First-principles data

vacancy-ordered double perovskite Rb2PtCl6 in Fm-3m, Cs substituting for Rb, 1 in 8 | PBE (remark: doubtful: it includes the strain energy of another functional's geometry) | substitution energy -0.08 eV
orthorhombic palladium disulfide, 2D sheet, 1L nanosheet | rev-vdW-DF2 | ionization potential 5.74 eV
VTaC$_2$, (11$\bar{2}$0) surface slab, ~9 Å slab cut parallel to {110} of the cubic parent structure, with W occupying the outermost V sites | r2SCAN | work function 4.46 eV
L21 Ru$_2$FeSn, neutral Sn-on-Ru antisite, pure-element reservoirs, 32-atom supercell | r2SCAN+rVV10 (remark: doubtful: it includes the strain energy of another functional's geometry) | defect formation energy 2.35 eV
CdZnTe$_2$(11$\bar{2}$0) surface in P3m1, No. 156, t$_{film}$ = 6.8 Å | PBE | electron affinity 3.59 eV
Zr$_2$SSe$_2$Te in Pm, No. 6 | LDA (remark: doubtful) | density of states within about 0.2 eV of the Fermi level 0.166 states/eV per atom
ferrite (iron), (111) facet, t$_{film}$ = 9.8 Å | PBE | work function 3.94 eV [lab value: work function 4.3 eV (single crystal, (111) face)]
CuPt-ordered InAlP2 in R3m, (11-20) surface, 8.1 Å film | HSE06 | electron affinity 3.78 eV
anti-NiAs-type niobium nitride(11$\bar{2}$0) surface, t$_{film}$ = 6.0 Å | vdW-DF-cx | work function 3.65 eV [lab value: NbN (phase not stated): work function 3.92 eV]
Mg$_3$Zn$_2$O$_5$ in R$\bar{3}$m, No. 166, Mg-site Sb (site 2 of 2), 1 of 12 replaced | PBE | substitution energy 7.08 eV
SnGeSb$_4$Te$_8$ in P$\bar{1}$, No. 2, neutral Sb monovacancy (site 1 of 2), supercell size: 28 atoms | PBE | density of states within about 0.4 eV of the Fermi level 0.454 states/eV per atom
InSbSe$_2$Te, 2D sheet | HSEsol (remark: doubtful) | ionization potential 6.07 eV
In$_2$GaAl$_3$As$_6$ in C2/m, No. 12, In-site Ge, 1 of 6 replaced | LDA | lattice constant a 14.26 Å | lattice constant b 3.739 Å | lattice constant c 9.037 Å | mean distance from the doped site to its 8 nearest neighbours 2.836 Å | change in volume per atom -0.702 %
zinc-blende ZnO(110) surface, t$_{film}$ = 4.8 Å | Tersoff (force field) | surface energy 0.65 J/m²
TiGeO4 in Cmmm, (100) surface, 12.8 Å film | rigid-ion Morse (force field) | surface energy 1.84 J/m²
C54 titanium digermanide(001) surface in Fddd, No. 70, t$_{film}$ = 13.2 Å | LDA (remark: doubtful: it includes the strain energy of another functional's geometry) | surface energy 1.92 J/m²
SnGeTeSe in Cm | PBEsol | energy of formation -0.25 eV per atom
CsCl-type YCu(110) surface, t$_{film}$ = 12.1 Å | LDA | work function 3.47 eV
SiGe in R3m, neutral Ge vacancy (site 1 of 4), 32-atom cell | PBEsol | mean outward shift of the defect site's first shell of neighbours -0.269 Å | largest shift of a host atom 0.416 Å
V$_3$WC$_4$ in Pm$\bar{3}$m, No. 221 | PBEsol | lattice constant a 4.190 Å
GaAlB$_4$N$_6$ in Cm, No. 8 | r2SCAN | lattice constant a 10.22 Å | lattice constant b 2.741 Å | lattice constant c 6.692 Å
rhombohedral MgGeTi2O6 in R3, #146, neutral oxygen monovacancy (3-fold site), 40-site supercell | PBE | mean outward shift of the defect site's first shell of neighbours 0.128 Å | largest shift of a host atom 0.481 Å
Si$_3$C$_2$Ge(100) surface in I$\bar{4}$m2, No. 119, t$_{film}$ = 6.5 Å | PBEsol | surface energy 1.37 J/m²
HfZrNbTe$_6$, Te-site I (next to 1 Hf and 2 Zr) in a sheet, 1 of 18 replaced | PBEsol (remark: doubtful) | substitution energy -0.41 eV